First-principles data

| Compound | Symmetry | Case | Functional | ¹¹B→¹⁰B isotope shift of the harmonic frequency for the defect's B atom [cm⁻¹] | Harmonic wavenumber shift Δν for ¹⁵N-for-¹⁴N substitution at one nitrogen atom 1.46 Å from the defect's boron [cm⁻¹] |
|---|---|---|---|---|---|
| wurtzite GaN | P63mc | B on Ga's site next to interstitial Be, charge +2, Cs symmetry, local vibrational mode: the 4th highest of 13, shared by the defect's Be and B | r2SCAN | 9.9 | -7.6 |